Crystal & Symmetry & Theory & Remark & Result \\
\hline
ZnAl2SnN4 & I-42m & r2SCAN & - & crystal density 5.157 g/cm^3; average nearest-neighbour interatomic distance 1.940 Å; unit-cell parameter a 4.543 Å; length of lattice vector c 9.177 Å; average nearest-neighbor distance at the 4-coordinate Sn site 2.056 Å \\
TaRhIr2 & P4/mmm, #123 & PBEsol & without LO-TO splitting & highest-frequency Γ mode without LO–TO splitting 214 1/cm \\
Ag3Cu & I4/mmm, #139 & r2SCAN & without LO-TO splitting & highest-frequency Γ mode without LO–TO splitting 181 1/cm \\
SrCu2O3 & Cmmm & HSE06 & - & V/N 13.3 Å^3/atom \\